Calculations on Cs2RuO4 (Pnma) (bands: r2scan, kelvin: 600) with r2SCAN+DMFT on the frontier bands at 600 K yield an instantaneous on-site magnetic moment along a single axis from dynamical mean-field theory applied to the frontier bands of 1.99 Bohr magnetons.